monoclinic ordered Ge0.5Si0.5O2 (P21/c), +1% [100] uniaxial strain
functional: GW (G0W0 from PBE)
calculated electronic band gap: 5.14 eV